{"formula": "amorphous SiO2 surface at a coverage of 4.1 F atoms per nm²", "case": "C atom (bonded to 2 H, N and C; C-N 1.51 Å, C-C 1.52 Å) of intact adsorbed Hf(NEt2)4, surface coverage 0.69 nm⁻²", "xc": "r2SCAN+rVV10", "remark": "one small patch, and a learned potential made the glass; the surface is metastable, as it has a lower form", "smallest bond length d(C–H) [Å]": 1.09, "longest C–H bond [Å]": 1.10, "z coordinate relative to the highest non-hydrogen atom of the slab without adsorbate [Å]": 0.7}
{"formula": "p(2×2) asymmetric-dimer reconstruction of clean Ge(100)", "case": "C atom (bonded to 3 H and Al, and to Ge of the surface) of intact adsorbed AlMe3, surface coverage 0.78 nm⁻²", "xc": "r2SCAN+rVV10", "remark": "at best metastable, as a reacted form is lower", "smallest bond length d(C–H) [Å]": 1.09, "longest C–H bond [Å]": 1.10, "d_C-Al [Å]": 2.29, "adsorbate–surface C–Ge bond length [Å]": 2.12, "z coordinate relative to the highest non-hydrogen atom of the slab without adsorbate [Å]": 1.5}
{"formula": "clean Al(111)", "case": "C atom (in C2H5; bonded to 3 H and C) of reacted GaEt3 (split into C4H10Ga (on Al) and C2H5 (on Al)), surface coverage 0.91 nm⁻²", "xc": "r2SCAN+rVV10", "remark": "other products may be lower", "smallest bond length d(C–H) [Å]": 1.09, "longest C–H bond [Å]": 1.10, "length of the C–C bond [Å]": 1.53, "z coordinate relative to the highest non-hydrogen atom of the slab without adsorbate [Å]": 3.3}
{"formula": "hydroxylated hexagonal La2O3(0001), with 10.0 OH per nm²", "case": "C atom (in C4H13HfN2O; bonded to 3 H and N; one of 4 alike) of the adsorbed product of the step O-Hf(NMe2)3* + H2O → O-Hf(NMe2)2(OH)* + HNMe2 (earlier: Hf(NMe2)4 binds at O-H and loses NMe2 as HNMe2), coverage 0.83 per nm²", "xc": "r2SCAN+rVV10", "remark": "one of several forms of this termination; the surface is metastable, as it has a lower form; the product may have lower forms", "smallest bond length d(C–H) [Å]": 1.09, "longest C–H bond [Å]": 1.11, "d_C-N [Å]": 1.45, "z coordinate relative to the highest non-hydrogen atom of the slab without adsorbate [Å]": 2.3}
{"formula": "Si(100)-(2×1), with one OH and one H on each dimer, and every OH on the same side of the row", "case": "C atom (in C4H12NSi; bonded to 2 H, N and C; one of 2 alike) of the adsorbed product of the step O-H* + SiH2(NEt2)2 → O-SiH2(NEt2)* + HNEt2, coverage 0.85 per nm²", "xc": "r2SCAN+rVV10", "remark": "the surface is metastable, as it has a lower form; the product may have lower forms", "smallest bond length d(C–H) [Å]": 1.09, "longest C–H bond [Å]": 1.10, "d_C-N [Å]": 1.48, "length of the C–C bond [Å]": 1.52, "z coordinate relative to the highest non-hydrogen atom of the slab without adsorbate [Å]": 2.2}
{"formula": "clean Ru(0001)", "case": "C atom (bonded to 2 H, O and C; one of 3 alike) of intact adsorbed (3-aminopropyl)triethoxysilane, surface coverage 0.63 nm⁻²", "xc": "r2SCAN+rVV10", "smallest bond length d(C–H) [Å]": 1.09, "longest C–H bond [Å]": 1.10, "d_C-O [Å]": 1.45, "length of the C–C bond [Å]": 1.50, "z coordinate relative to the highest non-hydrogen atom of the slab without adsorbate [Å]": 3.0}
{"formula": "bare (0001)-oriented β-Si3N4 surface", "case": "C atom (in C6H18N3Si; bonded to 3 H and N; C-N 1.50 Å; one of 4 alike) of reacted SiH(NMe2)3 (split into C6H18N3Si (on N and Si) and H (on N)), surface coverage 0.67 nm⁻²", "xc": "r2SCAN+rVV10", "remark": "the surface is metastable, as it has a lower form; other products may be lower", "smallest bond length d(C–H) [Å]": 1.08, "longest C–H bond [Å]": 1.09, "z coordinate relative to the highest non-hydrogen atom of the slab without adsorbate [Å]": 1.7}
{"formula": "clean (10-10) surface of AlN", "case": "C atom (bonded to 3 H and N; one of 2 alike) of intact adsorbed SiH3(NMe2), surface coverage 1.08 nm⁻²", "xc": "r2SCAN+rVV10", "remark": "at best metastable, as a reacted form is lower", "smallest bond length d(C–H) [Å]": 1.09, "longest C–H bond [Å]": 1.10, "d_C-N [Å]": 1.49, "z coordinate relative to the highest non-hydrogen atom of the slab without adsorbate [Å]": 2.6}